Computed values

Q: What does r2SCAN give for CaRhF₅ (C2/c)?
A: The net spin moment is 0.00 Bohr magnetons per atom.

Task: estimate the DFT code (PBE) result for Sc3Si5 on Si, 3/3 Al in plane 1, doped to 3 × 10²⁰ cm⁻³.
Answer: W_sep 2.20 J/m², depth of the Fermi energy within the bands of the slab itself 0.00 eV, log₁₀ of the contact resistivity for n-type doping -9.17 Ω cm² and log₁₀ ρc (p-type) -8.83 Ω cm²

Task: estimate the r2SCAN result for KNaLaTaO₅ (P4/nmm).
Answer: cell volume per atom 15.5 Å³/atom

Q: What does RPBE give for the (112) surface of LaNiAlGe₂ (I4mm)?
A: The Ea(H₂(g) dissociative adsorption, RPBE) is 0.12 eV, the ΔE‡(H₂* dissociation, RPBE) is 0.20 eV, the RPBE transition-state energy for H₂ dissociation is 0.12 eV, the non-dissociative H₂ adsorption energy with the RPBE functional is -0.08 eV and the dissociative chemisorption energy of H₂ with fragments on neighbouring sites at the RPBE level is -0.18 eV.

Task: estimate the r2SCAN, against HSE06's band edges result for Hᵢ in LiSmS₂ (R3̄m) (remark: 4f levels left out).
Answer: ionization energy of the deepest defect level, measured from the nearer band edge 0.65 eV, depth of the hydrogen interstitial donor level below the conduction band edge 0.65 eV and acceptor CTL w.r.t. VBM 1.97 eV

Q: What does DD-r2SCANH with spin-orbit coupling give for ordered In₀.₅Ga₀.₅BO₃ (R3̄)?
A: The theoretical energy band gap is 7.10 eV.

Q: What does r2SCAN give for the (012) surface of orthorhombic SmCoO₃ (without spin polarization)?
A: The γ_surf is 2.03 J/m².

Q: What does r2SCAN give for Mg₂Rh (I4/mmm)?
A: The ΔEf is -0.43 eV atom⁻¹.

Task: estimate the HSE06+D3 result for tetragonal AgGaS₂.
Answer: theoretical smallest direct gap 2.36 eV, density 4.81 g/cm^3 and energy above the lowest-energy combination of other phases -72 meV per atom
Experiment gives AgGaS2 (I-42d) a band gap of 2.7 eV (chalcopyrite, 298 K) and a density of 4.72 g/cm³ (chalcopyrite, X-ray).

Q: What does VASP (RPBE) give for a layer of copper on the (111) face of iridium?
A: The d-band center relative to the Fermi level is -2.10 eV, the lowest ΔE for place exchange with the second layer is 0.69 eV, the OH adsorption energy relative to the scaling line is -0.41 eV and the ORR overpotential η_ORR is 1.63 V.

Q: What does r2SCAN give for the (110) surface of HfPt2 (I4/mmm)?
A: The workfunction is 4.45 eV.

Q: What does DD-r2SCANH with spin-orbit coupling give for YAlO3 (R-3c)?
A: The theoretical energy band gap is 7.96 eV.

Task: estimate the r2SCAN+rVV10 result for CaLaRh2Si2 (P4/nmm).
Answer: cell volume per atom 20.1 Å³/atom

Q: What does r2SCAN give for the (101) surface of RhPtGe (Pnma)?
A: The workfunction is 5.09 eV.

Task: estimate the r2SCAN+rVV10 result for Ba₄Ge₄H (Pmmn).
Answer: cell volume per atom 29.3 Å³/atom

Q: What does PBEsol give for Pt3Cu2Ga (P63/mcm)?
A: The theoretical energy band gap is 0.00 eV.

Task: estimate the PBE result for the (001) surface of SrIr₂B₂ (I4/mmm) (differently terminated).
Answer: γ_surf 1.09 J/m²

Q: What does VASP (PBEsol with hybrid band edges) give for GaP grown in a hydrogen ambient (10^−2 bar, 700 °C, anion share 0.2) with Zn at a doping level of 10^19.6 cm⁻³ and given a post-growth anneal at 500 °C?
A: The log₁₀ of the hole density in cm⁻³ is 18.41, the decimal logarithm of the compensation charge density in cm⁻³ is 19.11 and the supersaturation expressed as a chemical potential difference is 0.181 eV.

Q: What does r2SCAN give for LiAgO₂ (Cmme)?
A: The ΔEf is -0.86 eV atom⁻¹.

Q: What does r2SCAN give for the (111) surface of ThB₆ (Pm3̄m)?
A: The γ_surf is 1.38 J/m².

Task: estimate the r2SCAN result for Sr₂Ta₂O₇ (Imma).
Answer: theoretical energy band gap 3.67 eV
Experimentally, Sr2Ta2O7 (Cmcm) has a band gap of 4.6 eV (powder).

Task: estimate the HSE06 result for threefold F beside Ti in HfO2 at Δμ(O) = −4.5 eV (remark: Fermi level 2 eV below the conduction edge).
Answer: formation energy of the defect -1.45 eV

Task: estimate the r2SCAN+rVV10 result for Sr₂ScIrSb₂ (P4̄m2).
Answer: net spin moment 0.00 Bohr magnetons per atom

Q: What does our DFT code (PBEsol) give for SiC: 4H-SiC with 3 C added and 1 Si removed, structure 88b1b9?
A: The E − E_initial is -3.30 eV.

Task: estimate the r2SCAN result for CaSnSe₂ (R3̄m).
Answer: cell volume per atom 27.1 Å³/atom

Q: What does r2SCAN, against HSE06's band edges give for N on O's site in InAlO3 (R3c)?
A: The position of the defect's donor level below E_CBM is 2.95 eV, the height of the impurity acceptor level above the valence-band edge is 2.38 eV and the ionization energy of the deepest defect level, measured from the nearer band edge is 1.74 eV.

Q: What does r2SCAN+rVV10 give for Pb₂OS (C2/c)?
A: The density is 8.54 g/cm^3, the energy above the lowest-energy combination of other phases is 40 meV per atom and the cohesive energy per atom is 3.96 eV atom⁻¹.

Q: What does HSE06, with the vacuum from r2SCAN+rVV10 give for the (100) surface of defect chalcopyrite HgAl2Se4 (I-4)?
A: The HSE06 ionisation potential (IP) for the lowest-energy facet is 7.16 eV and the HSE06 electron affinity is 4.71 eV.

Task: estimate the r2SCAN result for anti-rutile Ti₂N.
Answer: density 4.95 g/cm^3, energy above the lowest-energy combination of other phases -52 meV per atom, cohesive energy per atom 6.18 eV atom⁻¹ and density of states at the Fermi energy 0.45 per eV per atom
As measured, it has a density of 4.913 g/cm³ (X-ray density).

Q: What does r2SCAN+rVV10 give for Sc₃TiGeAs₃ (Pm3̄m)?
A: The density is 5.11 g/cm^3, the energy above the lowest-energy combination of other phases is 180 meV per atom, the cohesive energy per atom is 5.05 eV atom⁻¹ and the density of states at the Fermi energy is 0.36 per eV per atom.

Task: estimate the PBEsol result for LaPtGeSi₂ (P4/nmm).
Answer: net spin moment 0.00 Bohr magnetons per atom

Task: estimate the r2SCAN result for Bi₂Ge₃O₉ (P6₃/m).
Answer: density 6.16 g/cm^3, energy above the lowest-energy combination of other phases 21 meV per atom and cohesive energy per atom 4.63 eV atom⁻¹